Simulation summary

monoclinic hafnia, under biaxial strain of -2.25% in the (001) plane; r2SCAN; mean biaxial stress (tension positive): -10.41 GPa
ScMn3ZnO8 [P63mc]; PBE+U; calculated E_CBM − E_VBM over the mesh k-points only (may exceed the true Eg, taken as 0 if below 0.1 eV): 0.00 eV
W2Ge [#72]; r2SCAN; mass per unit volume: 15.94 g cm⁻³; average distance from each atom to its closest neighbor: 2.578 Å; unit-cell parameter a: 6.050 Å; unit-cell parameter b: 6.054 Å; c-axis length: 5.009 Å; average distance from the Ge site to its 6 nearest neighbors: 2.578 Å
Ga7P6As [#44], uniaxially strained by -2% along [100]; GFN1-xTB (tight binding); V/N: 22.5 A^3/atom
Ga6N5P [P3m1]; PBE+D3(BJ); formation energy: -0.40 eV/atom
NaSbSe2 [#166]; WC; bulk modulus B: 39 GPa
simple cubic tin, under 0.5 GPa pressure; WC (remark: doubtful); average vF: 13.45 10⁵ m/s
CaCeCoO4 [#39]; LDA; V/N: 11.3 A^3/atom
Li2InSn [#225], under 2 GPa pressure; LDA; V/N: 17.5 A^3/atom
In2GaAlSe6 [R3], +2.25% uniaxial strain along [0001], other dimensions held; SevenNet-l3i5 (machine-learned potential); strain energy per atom: 3.410 meV/atom; uniaxial stress (tension positive): 1.968 GPa
Fe3Mn [#166]; MEAM (force field); bulk modulus B: 165 GPa
Pb6SSe2Te3 [#12], under biaxial strain of +3.6% in the (001) plane; PBEsol; V/N: 31.2 A^3/atom
ordered Zr0.5Ti0.5S2 [#18]; PET-OMat-S (machine-learned potential); total-energy difference E − E_P4/nbm: -113.7 meV/atom
ReRh [#123], uniaxially strained by +2% along [110]; r2SCAN; average DOS within approximately ±0.2 eV of the Fermi level: 0.910 states/eV per atom; average vF: 5.091 10⁵ m/s
silicon carbide [#187], uniaxially strained by +2% along [1-100]; GW (G0W0 from PBEsol); calculated VBM–CBM gap: 2.38 eV [measured: unstrained SiC (4H, P63mc): band gap 3.26 eV (below 5 K)]
CrCo3Si4 [#146]; PET-OMat-S (machine-learned potential); minimum optical phonon frequency ω_min at the Γ point (imaginary modes negative): 175.6 cm⁻¹